Computed values

DD-PBE0 gives the self-trapped-hole peroxide state (q = +2) in amorphous In2O3 (residing within a few Å of oxygen at the upper edge of the valence band, initially bound to indium at 2.03, 2.07 and 2.07 Å, EF at the bottom of the conduction band, relative to the film without defects) (remark: a learned potential made the glass; not checked against measurements, and a related check on crystals missed; one site in one model) a formation energy of the defect in the +2 charge state of 2.64 eV.
ωB97M-V//ωB97X-D3(BJ) gives gaseous Cu(NH2)2 (name: diamidocopper) a Cu 3d character of the excess-electron orbital in the relaxed anion of 52 %, a N 2p character of the excess-electron orbital in the relaxed anion of 29 %, a Cu 4s character of the excess-electron orbital in the relaxed anion of 16 % and a r_rms of the extra electron's orbital in the relaxed anion of 1.5 Å.